Computed values

[DFT (r2SCAN)] Cr3AlC2 (space group #194) (remark: the magnetic order is undecided): maximum local magnetic moment = 1.80 Bohr magnetons, net magnetization = 0.41 T, magnitude of the spin polarisation P at the Fermi energy = 8 %, energy gain of the FM state over the most stable alternative spin configuration = -31 meV per magnetic atom
[DFT (r2SCAN)] Zr3Ge2 (space group P4/mbm), (201) surface: work function Φ = 4.01 eV
[DFT (r2SCAN)] IrAu7 (space group #225): net spin moment = 0.00 Bohr magnetons per atom
[Boltzmann equation in r²SCAN] Na4Ca2MgSi2N6 (space group #12): off-diagonal share of the lattice thermal conductivity at room temperature from r2SCAN Boltzmann transport = 12.00 %, r2SCAN Boltzmann-transport lattice thermal conductivity anisotropy (highest/lowest direction) at room temperature = 2.22, lowest directional κL at room temperature (r2SCAN, phonon BTE) = 3.95 W/(m·K), mean fractional phonon linewidth ⟨Γ/ω⟩ at room temperature from r²SCAN = 2.8 %, average lattice thermal conductivity at room temperature (r2SCAN) = 5.58 W/(m·K)